Calculated properties

indium gallium antimonide In3Ga2Sb5 (C2), (100) slab, 20.1-Å-thick slab
functional: PBEsol
calculated E_g (direct): 0.603 eV

Ni2Cu3Au3 (P2/m)
functional: PBEsol
remark: doubtful: it includes the strain energy of another functional's geometry
ΔH_mix relative to NiCu3 (R-3m) and NiAu3 (R-3m): -27.76 meV per atom

Sr2N (R-3m), (11-20) surface, 9.5 Å film
functional: PBEsol
surface formation energy: 0.6 J/m²

Si4GeC3 (P-43m), antimony dopant on a silicon site, substitution level 1/16
functional: PBEsol
a-axis lattice constant: 4.692 Å
mean dopant–neighbour distance over the 4 closest atoms: 2.244 Å
change in cell volume per atom: 2.440 %

CoPtNi (P4/nmm)
functional: PBEsol
largest single-site spin moment (m_max): 1.748 Bohr magnetons

hafnium tin sulfide HfSnS4 (P-3m1)
functional: LDA
calculated widest gap in the density of states around E_F: 0.728 eV
calculated energy gap between occupied and unoccupied states: 0.728 eV

Hg2Zn3S4Se (R3m), (11-20) surface, 5.9 Å film
functional: PBEsol+D3
E_vac − E_CBM: 4.0 eV

AlAs (aluminum arsenide), (110) slab, 6.1-Å-thick slab
functional: r2SCAN
ionization potential: 5.6 eV
lab value: AlAs (F-43m): ionisation energy 6 eV

ScInAl2N4 (I-4), neutral Sc-on-In antisite, 32-atom cell
functional: PBEsol
average outward breathing displacement of the defect's nearest neighbours: -0.065 Å
maximum host-atom displacement Δr_max: 0.065 Å

IrPtSi2 (P21/m), (010) surface, 7.1 Å film
functional: optB88-vdW
N(E) within ~0.2 eV of E_F: 0.456 states/eV per atom

zinc blende silicon carbide, (110) slab, 9.3 Å film with H-terminated surfaces
functional: LDA
remark: doubtful: it includes the strain energy of another functional's geometry
E_surf with the bulk solid and H2 molecules as reference states: -0.189 J/m²

IrCuAl4 (I422)
functional: PBE
remark: without LO-TO splitting
highest-frequency Γ mode without LO–TO splitting: 336 1/cm